Simulation summary

rhombohedral BaSnF6(10-10)/monoclinic HfZrO4(001) [ferroelectric hafnia (100)] / r2SCAN+rVV10 / work of separation (WoS) 1.34 J/m² / smallest cross-interface atomic separation 1.99 Å / interfacial dipole -0.84 eV